Simulation summary

When WC-type TaC is calculated with SevenNet-0 (machine-learned potential), the E_form is -0.25 eV atom⁻¹. As measured, TaC (Fm-3m) has a formation enthalpy of -142 kJ/mol (298 K). We ran DFT (r2SCAN) on GaAl2B3N6 in Cm (remark: doubtful: it includes the strain energy of another functional's geometry) and found that its E_form is -1.00 eV atom⁻¹.